Li2VO2Cl [C2/m] | r²SCAN+U | formation energy -2.2 eV per atom
Ti3Ta2V4WO20 [No. 35] | r²SCAN+U | formation energy -2.9 eV per atom
CsGe2I6 [No. 225] | DFT (r2SCAN) | formation energy -0.5 eV per atom
Dy6H8S5 [R-3m] | r²SCAN+rVV10 | formation energy -1.6 eV per atom